Computed values

bare hex-La<sub>2</sub>O<sub>3</sub>(0001), ordered monolayer of the thiol C12H26S (R-SH → RS* + H*, R = dodecyl, H* on a surface anion), 2.99 molecules/nm², 2 per cell; r2SCAN+rVV10 on rev-vdW-DF2 geometries (remark: this kind of calculation missed its lab check; such changes were mostly too negative; includes a rearrangement of the surface); ΔΦ (vacuum level shift, no band bending): -0.05 eV
h-boron nitride (space group P6<sub>3</sub>/mmc), boron monovacancy, at the measured lattice, charge 0, spin 1/2, about C2v symmetry, nucleus: N with 3 B at 1.45 to 1.46 Å, 4.42 Å from the atom with the most spin, mean of 2 alike; DD-PBE0 on HSE06 geometries (remark: may be spin-contaminated); isotropic part of the nitrogen-14 hyperfine tensor: -11.8 MHz; ¹⁴N dipolar HFCC A<sub>dip</sub> (A∥ = A<sub>iso</sub> + 2A_dip): -2.46 MHz; ¹⁴N quadrupole coupling constant e²qQ/h: 0.47 MHz; net spin within the atom's Voronoi cell: -0.039 electrons
perovskite SrZrO3 with 1 Cd for Sr in 8 formula units, stress-free, space group Pm, pseudocubic axes a ≤ b ≤ c, single domain at 0 K and fixed strain; r2SCAN+rVV10 with PBEsol's Born charges and ε∞ (remark: not checked against measurements; the cell is polar, so this may be a frozen ferroelectric's response); effective k value along a over ±1 MV/cm: 36.6; induced polarization along the a axis at 1 MV/cm for the stiffer field polarity: 3.13 μC/cm²; dielectric energy density under 1 MV/cm applied in the less polarizable sense along a: 1.55 J/cm³; change in a-axis polarization from 0 to 1 MV/cm for the field polarity with the larger response: 3.18 μC/cm²; energy stored per unit volume at 1 MV/cm along a, in the more easily polarised sense: 1.60 J/cm³
(01-12) GaF<sub>3</sub> at the fivefold site, ligand transfer F* + AlCl3 → Cl* + AlFCl2, which hands Cl to a top Ga atom (originally bonded to 5 F), surface area of 2.01 nm² per cell; r2SCAN+rVV10 (remark: not checked against measurements); initial-state adsorption energy E<sub>ads</sub> (negative values indicate binding): -2.57 eV
NH<sub>2</sub>/NH-terminated β-Si<sub>3</sub>N<sub>4</sub>(0001) (6.0 NH<sub>2</sub> nm⁻², 6.0 NH nm⁻²), band of the symmetric C-H stretch of CH3 bonded to C (2 modes per cell) at the reacting site before the step N-Hf(NH2)(NEtMe)2* + NH3 → N-Hf(NH2)2(NEtMe)* + HNEtMe (earlier: Hf(NEtMe)4 binds at N-H and loses NEtMe as HNEtMe, then NH3 replaces the grafted group's NEtMe with NH2, releasing HNEtMe), in-plane cell area of 1.5 nm²; DFT-PBEsol (remark: not checked against measurements; rough, from few k-points); in-plane IR intensity per cell (x + y): 81 km/mol
(10-10) facet of LaCl<sub>3</sub>, reaction La* + Cl* + H2O(g) → La(OH)* + HCl(g) at a top La atom (originally bonded to 8 Cl), surface area of 1.96 nm² per cell; HSE06-D3(BJ)//r2SCAN+rVV10 (remark: not checked against measurements); reaction energy of ligand uptake: 0.49 eV
cubic Y2O3 (space group Ia-3), Zr on Y's site, charge 0, spin 1/2, on the Y site with 6 O at a mean 2.28 Å, about C3 symmetry; DFT-HSE06; integrated spin density summed over all O sites: 0.35 electrons; integrated spin density summed over all Y sites: 0.18 electrons; integrated spin density summed over all Zr sites: 0.47 electrons
additional C atom in a-Ta<sub>50</sub>Si<sub>20</sub>N<sub>30</sub>, one supercell, lowest-energy site, neighbors Ta 2.11, Ta 2.11, Ta 2.19, Ta 2.25, Ta 2.43, Ta 2.44 Å, no zero-point energy; RPBE on rescaled r2SCAN geometries (remark: not checked against measurements; a learned potential made the glass); solution energy per solute atom at the energetically preferred site, with respect to diamond: -0.60 eV
bare Ge(001)-2×1 surface, reaction SbH3(g) → SbH2* + H* (dissociative adsorption; SbH2 goes to the Ge atom and H to the Sn atom) at the two atoms of one dimer (bare Ge and bare Sn), A = 2.56 nm² per surface cell; r2SCAN+rVV10; length of the newly formed Sb-Ge bond in the product: 2.64 Å; length of the newly formed H-Sn bond in the product: 1.72 Å
cubic Ag (metallic silver) (space group Fm-3m), substitutional P solute on the Ag site at a coherent (111) twin boundary; r2SCAN (VASP) (remark: this method missed its lab check); change in fault energy per 1% of sites, estimated for a dilute random solid solution: -1.4 mJ/m²
polar orthorhombic (Pca21) HfO2 with La on 6.25% of the cation sites and Ta on 6.25% of the cation sites, (001) film at +2% biaxial strain, one quasi-random Hf28La2Ta2O64 cell, uniform polarization reversal with the polar and spacer layers swapping roles; DFT-r2SCAN (remark: the same calculation in r2SCAN+rVV10 missed its lab check; real films switch at far lower fields); intrinsic coercive field from max. dE/dP along the path, forward switching: 23.5 MV/cm; intrinsic coercive field from the maximum slope of the switching path, backward: 22.5 MV/cm
a-In<sub>2</sub>O<sub>3</sub>, O atom (bonded to 4 In at 2.11 to 2.34 Å), pristine structure from quench run 6; DFT-r2SCAN (remark: such values missed their lab check; a learned potential made the glass); ¹⁷O NMR quadrupolar coupling parameter C_Q: 4.42 MHz; asymmetry parameter η of the electric field gradient tensor: 0.22
ordered Hf<sub>0.5</sub>Zr<sub>0.5</sub>O<sub>2</sub> (space group Pc), rhodium on the hafnium site, net magnetization 1 μB (q = -2), 0 μB (q = -3), metastable geometry for q = -3; DFT-r2SCAN (remark: a lower electronic state was found; the host also self-traps holes; such energies were too low in their lab check); vertical PL energy, valence band hole captured by the defect at q = -3: 2.49 eV
RuAl(110)/Pca2_1-Hf<sub>0.5</sub>Zr<sub>0.5</sub>O<sub>2</sub>(001)/RuAl(110) heterostructure under short-circuit boundary conditions, 8 cation planes thick, ordered alloy, CsCl-type RuAl strained to fit the film, abrupt single-domain model, polarization counted from cubic fluorite, with 1/2 O added and 1/2 H added for each outermost cation at its top interface, at the top electrode; spin-polarized r2SCAN+rVV10 on geometries relaxed without spin (remark: the same calculation in r2SCAN+rVV10 missed its lab check; includes any change in the interface's bonding); change in the interfacial barrier E<sub>C</sub> − E<sub>F</sub> on ferroelectric switching (P away from minus toward the electrode): -0.22 eV
reactant complex of the gas-phase protolysis MoCp2Cl2 + HI → MoCpCl2I + CpH, in the singlet electronic state; ωB97M-V//ωB97X-D3(BJ) (remark: not checked against measurements); H − H(separated reactants) at 298 K: -32.9 kJ/mol
missing oxygen atom in amorphous In-Al-Zn oxide with In, Al and Zn in the atomic ratio 3:1:2, 24 sites able to capture electrons sampled, E<sub>F</sub> − E<sub>CBM</sub> = 0; DFT-HSE06 (remark: a learned potential made the glass; not checked against measurements); fraction of sites with thermodynamically stable charge state +2: 71 %; fraction of sites with thermodynamically stable charge state 0: 29 %
cubic Cu (copper) (space group Fm-3m), (111) cleavage with Ru replacing Cu atoms at the fracture plane, 9.04 Ru atoms/nm² (1 per 2 primitive surface cells), charge-neutral supercell, cleaved between atomic layers 2.06 Å apart; DFT-r2SCAN; decohesion energy for complete rigid separation: 3.486 J m⁻²
24.6 O atoms nm⁻² on initially bare CoSi<sub>2</sub>(111) ending in a Si-Co-Si trilayer, removal of one surface atom as Co(g), surface area of 1.10 nm² per cell; r2SCAN+rVV10 (remark: not checked against measurements; a rebuilt layer, which a real surface needn't reach; an upper bound; the slab may be too thin); lowest removal energy found among the sites, with any ligands supplied by the surface: 5.07 eV
WSi<sub>2</sub>(001)/Pca2_1-HfO<sub>2</sub>(001)/WSi<sub>2</sub>(001) junction in short circuit with Si termination of both electrodes, 8 cation planes thick, tetragonal WSi2 strained to fit the film, abrupt single-domain model, polarization counted from cubic fluorite, polarized from bottom to top, with one O moved from the film's outermost layer into the electrode at the top interface, one per 52 Å², neutral cell; LDA on r2SCAN+rVV10 geometries (remark: the same calculation in r2SCAN+rVV10 missed its lab check); energy change on moving that oxygen atom into the electrode: 4.02 eV
4H-carborundum, pair made of magnesium on the silicon site and a fluorine interstitial, 4H polytype, charge -1, C1 but nearly Cs symmetry, atom: the defect's Mg, with 1 F, 4 C and 3 Si as neighbours; DFT-r2SCAN (remark: the structure changed as it relaxed; further local modes may be missing); Einstein wavenumber ν̃_E in the stiffest direction with the remaining atoms held fixed: 523 cm⁻¹; single-atom vibrational frequency along the axis of intermediate stiffness with all other atoms frozen: 456 cm⁻¹; Einstein-oscillator wavenumber ν̃_E for one atom vibrating along its axis of smallest force constant in an otherwise rigid lattice: 418 cm⁻¹
gas-phase dissociation GaCp3⁺ (rearranged) → GaCp2⁺ + Cp; ωB97M-V//ωB97X-D3(BJ) (remark: not checked against measurements); 0 K dissociation energy: 0.69 eV
cubic Mo (molybdenum) (space group Im-3m), random substitution of molybdenum by tantalum, N<sub>defects</sub>/N<sub>sites</sub> = 25.0/100; r2SCAN on PBEsol geometries; density of states at the Fermi level: 0.44 states/(eV atom)
gaseous AsMe2(SiMe3), name: dimethyl(trimethylsilyl)arsine; binary-encounter-Bethe (BEB) theory on Hartree-Fock orbitals with an ωB97M-V threshold (remark: not checked against measurements); Maxwellian electron-impact ionization rate coefficient at T<sub>e</sub> = 2 eV: 9e-16 m³/s; Maxwellian electron-impact ionization rate coefficient at T<sub>e</sub> = 3 eV: 5.9e-15 m³/s; Maxwellian electron-impact ionization rate coefficient at T<sub>e</sub> = 5 eV: 3.4e-14 m³/s; Maxwellian electron-impact ionization rate coefficient at T<sub>e</sub> = 10 eV: 1.6e-13 m³/s
cubic InP (indium monophosphide) (space group F-43m), H_i at the In core of the perfect 60° dislocation, Burgers vector 1/2⟨110⟩, line along ⟨110⟩, glide plane (111), core structure: glide set, with a 5/7 ring and a single period, one defect per 16.7 Å of line; HSE06 on r2SCAN geometries (remark: not checked against measurements; includes the potential of a charged line, which depends on the cell); (+1/-1) transition level above the bulk valence band maximum for the defect at the dislocation core: 0.90 eV
monoclinic HfO2 (space group P21/c), Nb on Hf's site next to a vacancy of O, charge -3, spin 1, on the O site with 3 Hf at a mean 2.08 Å, about C1 symmetry, nucleus: Nb with 4 O at 2.10 to 2.24 Å and 1 Hf at 2.78 Å, part of the defect and with the most spin; DD-PBE0 on HSE06 geometries (remark: not checked against measurements; the ground state is unsure); ⁹³Nb quadrupolar coupling constant (C<sub>Q</sub>): -78.5 MHz
ZrSi2 (space group Cmcm), B migration by the interstitial mechanism, at rest B takes a site of Si and pushes that atom out, at the highest saddle for diffusion in three dimensions, B next to 3 Si and 3 Zr; DFT-r2SCAN; d<sub>min</sub>(B-Si): 1.94 Å; d<sub>min</sub>(B-Zr): 2.25 Å; d(B–nearest ideal Si site): 1.69 Å
substitutional Y on the Ti site in amorphous TiSi, unweighted average over sites; PBEsol on r2SCAN geometries (remark: not checked against measurements; a learned potential made the glass; some hops end in hardly any well; sites were chosen for an easy hop of the host's atom); migration barrier into a neighboring Ti vacancy: 0.79 eV; vacancy-hop activation energy relative to Ti self-diffusion (migration barrier difference minus binding energy): -0.81 eV
wurtzite GaN (space group P63mc), Li on Ga's site next to Mg on Ga's site, net spin 1 μB at charge 0 and 2 μB at charge -1, in a metastable form at charge -1; DFT-HSE06; generalized coordinate change ΔQ, charge states 0/-1: 3.39 amu^½ Å; maximum displacement of any atom between the q = 0 and q = -1 geometries: 0.32 Å
CHCHCHCHCH* → CHCHCHCHC* + H* on Pt(111); r2SCAN+rVV10//rev-vdW-DF2 (remark: not checked against measurements); reaction energy with each species adsorbed separately: -0.26 eV
amorphous Ga-Zn-O with Ga:Zn = 5:1, O atom (bonded to 3 Ga at 1.86 to 1.87 Å), pristine structure from quench run 8; HSE06 on r2SCAN geometries (remark: such values missed their lab check; a learned potential made the glass); ¹⁷O NMR quadrupolar coupling parameter C_Q: 5.44 MHz
HfSiO4 (space group I41/amd), B on Si's site next to interstitial H, charge +1, spin 1/2, about C1 symmetry, nucleus: H with 1 O at 0.98 Å and 1 Hf at 2.55 Å, part of the defect, 2.71 Å from the atom with the most spin; DD-PBE0 on HSE06 geometries; ¹H Fermi contact coupling: 0.22 MHz; ¹H anisotropic hyperfine constant b (A∥ = a + 2b): 3.25 MHz; net spin within the atom's Voronoi cell: -0.001 electrons
reaction Rh(acac)(cod)* + O* → Rh(acac)* + cyclo[CH(O)CH2CH2CHCHCH2CH2CH]* on Rh(111) precovered with 5.1 O per nm², 1.57 nm² cell, acac: acetylacetonate, cod: 1,5-cyclooctadiene; rev-vdW-DF2 (remark: this method missed its lab check on clean surfaces' barriers; the barrier may be far too high, as the path may not begin at the reactant's lowest pose; the path may rise further; only an estimate, as no saddle converged); E<sub>act</sub> vs. separately adsorbed reactants: 2.97 eV